Computed values

180° DW on (21-30) in wurtzite-type BN, IDB*, kink density 1 per 2.5 cells, wall displacement via kink migration; r2SCAN+rVV10 (remark: this method missed its lab check); wall-normal expansion: 3 pm
the 180° domain wall on (21-30) in wurtzite CuBr, an IDB* with a kink every 2½ cells, whose step moves those kinks, at +3% biaxial strain across the polar axis; r2SCAN+rVV10 (remark: this method missed its lab check); wall-normal expansion: -4 pm